Simulation summary

## Ta6Nb (R-3)
HSE06 results
atomic volume: 18.1 Å³ per atom

## Ba4BiTeO (P21/m)
HSE06 results
density of states within about 0.4 eV of the Fermi energy: 0.586 states/eV per atom

## NbCr2Se6 (C2/m)
r²SCAN results
calculated bandgap energy: 0.00 eV

## VIr2Co (P4/mmm)
MS1 results
density of states within about 0.4 eV of the Fermi energy: 0.562 states/eV per atom

## MgHfCuZn (F-43m)
MACE-MPA-0 (machine-learned potential) results
Hill-averaged shear modulus GH: 56.65 GPa
Young's modulus (Voigt–Reuss–Hill average): 142.0 GPa
elastic modulus C11: 148.1 GPa
elastic modulus C12: 70.09 GPa
elastic modulus C44: 72.72 GPa
ν_VRH: 0.254

## BaSrIn, thin (110)-oriented layer, about 14 Å thick, with Na for the outermost Ba
HISS results
density of states within about 0.2 eV of the Fermi energy: 1.116 states/eV per atom

## NbMo4(1 0 0) surface (I4/m), 10.6 Å film
SCAN+rVV10 results
remark: doubtful: it includes the strain energy of another functional's geometry
specific surface energy: 3.53 J m-2

## Zr4RhGa (I422)
LDA results
remark: doubtful: it includes the strain energy of another functional's geometry
formation enthalpy: -0.53 eV/atom

## ScInN2 (Pmc21), Zr substituting for Sc, 1 in 8
LDA results
remark: doubtful: it includes the strain energy of another functional's geometry
energy of substitution: 0.85 eV

## PtTa2S4Se2 (C2/m), freestanding sheet, 2 layers
HSE06+D3(BJ) results
remark: doubtful
work function: 5.32 eV

## Na2CrO4 (I-42m)
PBEsol results
incompressibility: 27 GPa

## TlCdSbCl6 (P312)
PBEsol results
incompressibility: 18 GPa

## In2Ga3P2Sb3 (Cm)
PBEsol+D3(BJ) results
remark: doubtful: it includes the strain energy of another functional's geometry
formation enthalpy: -0.09 eV/atom

## Ba2ScP2 (C2/c), Se substituting for P, 1 in 12
PET-OMAD-S (machine-learned potential) results
energy of substitution: -0.54 eV

## PdNi2Ge4 (R-3m), neutral v_Ge defect (6-fold site), 28-atom cell, from the pure elements
r²SCAN results
E_f: 1.73 eV

## RuPS(1 0 0) surface (P21/c), 5.3 Å film
HSE06 results
nearest-neighbor distance averaged over all atoms: 2.197 angstrom
separation of the film's two opposite outermost atomic planes: 3.340 angstrom
shortest interatomic distance d_min: 2.185 angstrom

## Sr2Ca6SiGe3 (Pm)
N12 results
formation energy referenced to the Pmc21 phases of SrCa3Ge2 and SrCa3Si2: 1.718 meV per atom

## Y3Au2Ga(1 1 0) surface (P4/mmm), 7.5 Å film
r²SCAN results
specific surface energy: 1.11 J m-2

## Pd2CuSn4 (R-3m), (10-11) surface, 11.0 Å film
r²SCAN results
remark: doubtful
density of states within about 0.2 eV of the Fermi energy: 0.320 states/eV per atom

## Y6ScInN8 (P2/m), C_N defect (site 4 of 4), 6.25% C
r²SCAN results
unit-cell parameter a: 5.939 angstrom
cell length b: 3.422 angstrom
c: 11.29 angstrom
doped-site bond distance d_avg, averaged over the 6 nearest neighbours: 2.467 angstrom
change in average atomic volume: 0.774 %

## TiNbGe (P-62m), neutral Ge vacancy (9-fold site), 27-atom cell
HSE06 results
density of states within about 0.4 eV of the Fermi energy: 0.401 states/eV per atom

## Ba2AuGa3Al4 (P-4m2), neutral Al-on-Ga antisite (4-fold site), 30-atom cell, from the pure elements
PET-OMat-S (machine-learned potential) results
E_f: 0.19 eV

## Cu2CdSiS4 (Pmn21), Sn substituting for Cu, 1 in 8
r2SCAN+D3(BJ) results
remark: doubtful: it includes the strain energy of another functional's geometry
energy of substitution: 2.79 eV

## GaPSe4 (P-42c), S_Se defect, 1 in 32
r2SCAN+D3(BJ) results
energy of substitution: -0.32 eV

## Co3Se4O10Cl2 (C2/m), In_Co defect (site 1 of 2), 1 in 6
vdW-DF2 results
remark: doubtful: the cells may be in different spin or electronic states, so their differences needn't come from the stated change
calculated largest spacing between adjacent energy levels near the Fermi level: 0.826 eV

## TiMo2Al (F-43m)
PBEsol results
incompressibility: 196 GPa

## Ir2ZnAl (P4/mmm)
optB88-vdW results
density of states within about 0.4 eV of the Fermi energy: 0.286 states/eV per atom

## AgInGeO4(1 0 0) surface (I-4), 13.5 Å film
SOGGA results
calculated bandgap energy: 0.78 eV

## MgPd9Cu2 (P4/mmm)
HSE06 results
density of states within about 0.4 eV of the Fermi energy: 0.645 states/eV per atom

## pseudobrookite-type Sc2TiO5
PBEsol results
calculated bandgap energy: 3.15 eV

## La2RuFeSi4 (Amm2), (010) surface, 10.5 Å film
PBEsol results
nearest-neighbor distance averaged over all atoms: 2.502 angstrom
separation of the film's two opposite outermost atomic planes: 8.810 angstrom
shortest interatomic distance d_min: 2.262 angstrom

## NbMo2Se4Te2, W_Mo defect (next to 6 Se) in a sheet, 1 in 6
r2SCAN+rVV10 results
remark: doubtful: the cells may differ in a second way, such as a distortion that only some of them made, so their differences needn't come from the stated change
density of states within about 0.4 eV of the Fermi energy: 0.496 states/eV per atom